Simulation summary

(010) Ti3Sn surface (#63), d_slab = 5.2 Å by DFT-PBEsol → average DOS within approximately ±0.2 eV of the Fermi level 1.844 states/eV per atom